Calculated properties

## gallium zinc oxide (amorphous, 1 Ga per 2 Zn), Zn atom (neighbours O at 1.98, 2.03, 2.05, 2.12 and 2.27 Å; H at 1.72 Å; nearest metal Zn at 2.73 Å; 1.72 Å from the defect) at interstitial H (charge 0; as H on metal; nearest metals Zn at 1.7 Å, Ga at 1.9 Å, Ga at 2.7 Å, Zn at 2.9 Å and Ga at 2.9 Å)
r2SCAN results
remark: a learned potential made the glass; the structure isn't a minimum in HSE06; the isotropic part lacks core polarization; this form is never the stable one in HSE06
isotropic part of the ⁶⁷Zn hyperfine interaction: -37.9 MHz
⁶⁷Zn hyperfine coupling A<sub>xx</sub> (smallest-magnitude principal value): -21.3 MHz
zinc-67 principal hyperfine parameter A of intermediate magnitude: -40.6 MHz
principal value of A(⁶⁷Zn) with the largest magnitude: -51.8 MHz

## hydroxylated α-Al2O3(0001), with 15.3 bridging OH per nm², B atom (bonded to 3 F, and to O of the surface) of intact adsorbed BF3, coverage 0.73 per nm²
PBEsol ΔSCF on r²SCAN+rVV10 geometries results
remark: not checked against measurements
B 1s chemical shift referenced to the boron atom bonded to 3 F in the free BF<sub>3</sub> molecule: -4.07 eV

## bare (110) surface of rutile TiO<sub>2</sub>, etch step Br2(g) → Br (on 1 O) + Br (on 1 Ti) (Br2 breaking its Br-Br bond), A = 1.15 nm² per surface cell
rev-vdW-DF2//r²SCAN+rVV10 results
remark: not checked against measurements; sensitive to the slab's thickness
activation energy E<sub>a</sub>, referenced to the adsorbed state: 0.89 eV
E<sub>TS</sub> relative to the separated reactants: 0.33 eV
activation energy of the reverse reaction: 0.56 eV
effective activation energy E<sub>a</sub>,eff (largest uphill climb from any state to a later one): 0.89 eV

## gas-phase abstraction pathway from ZnCl<sub>2</sub> + SiCl<sub>3</sub> to ZnCl + SiCl<sub>4</sub>
PBE0-D3(BJ)//ωB97X-D3(BJ) results
remark: the same calculation in ωB97M-V missed its lab check on activation energies
enthalpy of the doublet transition state relative to the separated reactants at 298 K: 5.6 kJ mol⁻¹

## wurtzite ZnO in P63mc, Br on O's site, charge +1, atom: O with 4 Zn at 1.93 to 1.98 Å, 3.3 Å from the defect
r²SCAN ΔSCF results
remark: such values missed their lab check
O 1s BE shift vs. pristine crystal: 0.48 eV
O 1s BE shift due to initial-state effects, relative to the perfect lattice: 0.49 eV
screening contribution to the O 1s binding-energy shift with respect to the pristine crystal: -0.01 eV

## Mo (110), bare, reaction MoO2Cl2 → MoO2Cl* + Cl* at a full inhibitor layer of 3-hexyne (bound by hexyne → C6H9* + ½ H2; 3.3 per nm²), slab cell with a surface area of 1.54 nm²
optB88-vdW//r²SCAN+rVV10 results
remark: not checked against measurements; the top may be a constrained point on the way into the layer
apparent activation energy relative to the separated reactants: -0.10 eV

## indium zinc oxide (amorphous, 1 In per 5 Zn), O atom (bonded to 1 In and 3 Zn; 2.73 Å from the defect) at interstitial H (charge -1; as H on metal; nearest metals Zn at 1.6 Å, In at 2.1 Å, Zn at 2.6 Å, Zn at 3.2 Å and Zn at 3.2 Å)
r2SCAN results
remark: such values missed their lab check; a learned potential made the glass; usually not the lowest form at this charge
¹⁷O quadrupole coupling constant (C_Q): 1.93 MHz
η<sub>Q</sub>: 0.72

## the reaction RuF4* → RuF3* + F* on Al-terminated RuAl(100) precovered with 11.2 F per nm², 1.07 nm² cell
rev-vdW-DF2 results
remark: this method puts whole depositions too far uphill; the surface itself rearranges; the layer rearranges into a higher form than its reference, and a lower one may exist
reaction energy with each species adsorbed separately: 0.38 eV

## hydroxylated h-La<sub>2</sub>O<sub>3</sub>(0001) with 10.0 OH/nm², reaction O-H* + O-Hf(C5H5)(NMe2)2* → (O)2Hf(C5H5)(NMe2)* + HNMe2 (later ligand exchange; following O-H* + HfCp(NMe2)3 → O-Hf(C5H5)(NMe2)2* + HNMe2; the grafted Hf is bonded to one O and one OH of the surface), lateral cell area of 1.20 nm²
r²SCAN+rVV10 results
product-state bond length of the newly formed Hf–O bond: 2.00 Å

## freestanding HfO<sub>2</sub> membrane with (001) faces and 4 cation layers, derived from the tetragonal P42/nmc polymorph, Miller indices refer to a 3.6 × 3.6 × 5.2 Å cell, 2 O per 25 Å² cell on each surface replaced by 2 F each
HSE06 on r²SCAN+rVV10 geometries results
remark: not checked against measurements; the film left that phase as it relaxed, and what it became depends on the search; the k-mesh can miss a band edge
VBM depth below the mean vacuum level of the two faces: 9.46 eV
mean electron affinity of the two faces: 2.98 eV
theoretical E<sub>g</sub> (counting any surface states): 6.48 eV

## amorphous InGaZnO4 with 6.9 OH per nm², O atom (in C5H8InO3; bonded to C and In; one of 2 alike) of the adsorbed product of the step O-In(acac)2* + H2O → O-In(OH)(acac)* + Hacac (earlier: In(acac)3 binds at O-H and loses acac as Hacac), coverage 0.86 per nm²
HSE06 ΔSCF on r²SCAN+rVV10 geometries results
remark: not checked against measurements; one small patch, and a learned potential made the glass; the surface is metastable, as it has a lower form; the product may have lower forms
core-level O 1s binding-energy shift (relative to O bonded to C and In in gaseous In(acac)3): -0.06 eV

## nickel adatom on the Al termination of CsCl-type NiAl(111), bulk-truncated surface, most stable termination
PBEsol + transition-state theory with r²SCAN vibrations results
remark: the same calculation in r2SCAN missed its lab check on pure metals' adatoms; this ideal face wouldn't be stable in equilibrium
log10 D<sub>defect</sub> (cm²/s) at 300 °C: -15.3

## regular Al-O bond near the interface of amorphous Al2O3 on β-Ga2O3(-201), 1.7 Å into the amorphous Al2O3 from interface 1, total charge 0, reaction: among the atoms of Al-O + H2, a step that breaks Al-O and forms Al-H
HSE06 results
remark: one path at one site in one model; a more direct path may be much lower; an end point may not be fully relaxed; not checked against measurements
reverse reaction barrier: 0.42 eV

## amorphous In-Ga-Zn oxide (In:Ga:Zn = 4:1:1), O atom (bonded to 2 In and 1 Ga; 3.20 Å from the defect) at interstitial H (charge -1; as H on metal; nearest metals In at 1.9 Å, In at 2.0 Å, Ga at 2.8 Å, In at 3.0 Å and In at 3.1 Å)
LAK on r²SCAN geometries results
remark: such values missed their lab check; a learned potential made the glass; usually not the lowest form at this charge
¹⁷O quadrupole coupling constant (C_Q): 4.86 MHz

## a single Au adatom at a B step (with a triangular microfacet) of Au(111)
RPBE results
remark: the same calculation in r2SCAN+rVV10 missed its lab check on metal adatoms
step-foot adsorption energy, E<sub>ads</sub> = E(slab+atom) − E(slab) − E(atom): -2.286 eV

## α-quartz SiO2 in P3221, P on Si's site next to a vacancy of O, in its lowest form at each charge
DD-r²SCAN results
remark: not checked against measurements
(0/-1) CTL above the VBM: 8.02 eV

## wurtzite Ga0.75Sc0.25N with O on 12.5% of the anion sites and compensating vacancies on 4.17% of the cation sites, stress-free, one quasi-random Ga34Sc12N42O6 cell
HSE06 results
remark: this method missed its lab check
theoretical E<sub>g</sub> (counting any defect levels): 3.31 eV

## P42/nmc tetragonal Hf<sub>0.5</sub>Zr<sub>0.5</sub>O<sub>2</sub>, Pb on 9.38% of cation sites, compensating O vacancies on 4.69% of O sites, σ = 0, single SQS configuration, Zr<sub>15</sub>Hf<sub>14</sub>Pb<sub>3</sub>O<sub>61</sub>
HSE06 results
remark: not checked against measurements; the tetragonal cell is distorted, and is tetragonal only on average
theoretical E<sub>g</sub> (counting any defect levels): 4.38 eV

## TiBr<sub>4</sub>/Si(100) adsorption system, bare p(2×2) substrate with buckled dimers, coverage 0.85 per nm², reacted: split into TiBr3 (on Si) and Br (on Si), 1 Br-Ti bond opened
HSE06-D3//r²SCAN+rVV10 results
remark: the same calculation in r2SCAN+rVV10 missed its lab check; other products may be lower
ΔE<sub>ads</sub>, reactive, from the gas phase (exothermic < 0): -2.74 eV

## the reaction AlH2(Cp)* → AlH2* + (Cp)* on Al/Ir-terminated IrAl(110)
harmonic transition-state theory on r²SCAN+rVV10//rev-vdW-DF2 results
remark: the same calculation in rev-vdW-DF2 missed its lab check on barriers; the barrier may be far too high, as the path may not begin at the reactant's lowest pose
log10 of the probability of reaction per surface impingement from the gas at 300 °C: 0.0

## Heusler LuCu2In in Fm-3m, (110) top surface, current along [1-10], single crystal with fully diffuse surfaces
r²SCAN + a Boltzmann size-effect model results
remark: not checked against measurements; its bulk resistivity comes from a calculation that missed its lab check
square-wire resistivity at 295 K and 5 nm linewidth: 46.0 μΩ-cm
square-wire resistivity at 295 K and 10 nm linewidth: 29.2 μΩ-cm
square-wire resistivity at 295 K and 20 nm linewidth: 21.0 μΩ-cm

## surface reaction SiClI<sub>2</sub>_ads → SiI<sub>2</sub>_ads + Cl_ads on CoSi<sub>2</sub>(110), Co/Si termination
harmonic transition-state theory on rev-vdW-DF2 results
remark: this method missed its lab check on barriers; an adsorbate has partly split
common logarithm of the rate constant of the back reaction in s⁻¹ per site, at 300 °C and unit coverages: 9.3

## amorphous mixed oxide of indium, gallium and zinc in the atomic proportions 4:2:3, O atom (bonded to 1 In, 1 Ga and 1 Zn; 2.97 Å from the defect) at an O vacancy holding one H (charge +1; as H on metal; the missing O was bonded to 1 In, 1 Ga and 1 Zn; nearest metals Ga at 1.9 Å, Zn at 2.3 Å, In at 2.6 Å, Zn at 3.0 Å and In at 3.5 Å)
HSE06 on r²SCAN geometries results
remark: such values missed their lab check; a learned potential made the glass
¹⁷O quadrupole coupling constant (C_Q): -3.52 MHz

## Cl atom transfer from adsorbed SiClF<sub>2</sub> to the Si-terminated Mo<sub>5</sub>Si<sub>3</sub>(110) surface, leaving SiF<sub>2</sub>*
RPBE//rev-vdW-DF2 results
E<sub>TS</sub> − E<sub>IS</sub>, with the adsorbed reactant as initial state: 0.19 eV

## beta-Ga2O3 in C2/m, N on O's site next to Ti on Ga's site, in its lowest form at each charge
DD-r²SCAN results
remark: the pair may not be bound; not checked against measurements
charge-state +1 relaxation volume, Fermi level pinned to the valence band edge: 3.7 Å³
V<sub>rel</sub> (q = +1, E<sub>F</sub> = CBM): 10.9 Å³

## isolated neutral Tc–Pb atom pair, pair energy minus the sum of the isolated-atom energies, lowest state found
scalar-relativistic CCSD(T) results
remark: not checked against measurements; lacks spin-orbit coupling, which matters here
interatomic potential at 2.4 Å: -1.676 eV

## the gas-phase ion-pair formation e⁻ + Co(O)H → CoH⁺ + O⁻ + e⁻
CCSD(T)//ωB97X-D3(BJ) results
remark: not checked against measurements; some of this molecule's thresholds have a large triples correction
thermodynamic threshold (T = 0 K): 10.79 eV

## NaCl-type GaN with Ge on 6.25% of cation sites, compensated by 2.08% cation-site vacancies, σ = 0, single SQS configuration, Ga<sub>44</sub>Ge<sub>3</sub>N<sub>48</sub>
r²SCAN+rVV10 results
remark: this method missed its lab check
energy referenced to the wurtzite polymorph: 824.4 meV per formula unit

## aqueous [Al(C4H4O6)(H2O)4]⁺, octahedral, singlet, ligand bound by 1 alcohol O and 1 carboxyl O, protonated at alcohol O and carboxyl O; ligand, in any protonation state: L-tartrate
ωB97M-V/SMD//B3LYP-D4 with no outer waters results
IAO charge on Al: 1.50 e
intrinsic atomic orbital charge on the L-tartrate ligand: -1.30 e
IAO group charge averaged over the water ligands: 0.20 e
IAO charge on the most positive H: 0.456 e

## nickel impurity at the CSL Σ5 (210)[001] symmetric tilt boundary in fcc copper, solute at the most compressed Cu site of the GB, 1 atom per 0.86 nm²
r2SCAN results
remark: this method missed its lab check
energy of the segregated solute minus that of the solute on a substitutional site in bulk Cu: 0.00 eV

## one Sr atom on free-standing monolayer h-BN with a six-atom hole (one ring), where it lands, in a periodic sheet of 66 atoms
HSE06+rVV10 on r²SCAN+rVV10 geometries results
absolute HOMO level on the vacuum scale, atom side: -5.37 eV
ε<sub>LUMO</sub> relative to E<sub>vac</sub> on the atom's side: -2.78 eV

## substitution of C<sub>3</sub>H<sub>4</sub>N<sub>2</sub> for H<sub>2</sub>O in aqueous [Ni(C<sub>3</sub>H<sub>4</sub>N<sub>2</sub>)(H<sub>2</sub>O)<sub>5</sub>]²⁺ to form [Ni(C<sub>3</sub>H<sub>4</sub>N<sub>2</sub>)<sub>2</sub>(H<sub>2</sub>O)<sub>4</sub>]²⁺, ligand, in any protonation state: imidazole
PBE0-D3(BJ)/SMD//B3LYP-D4 with no outer waters results
remark: the same calculation in ωB97M-V/SMD missed its lab check; the method's mean absolute error on like measurements is 8.8 log units
log10 K<sub>assoc</sub> at T = 25 °C: 3.5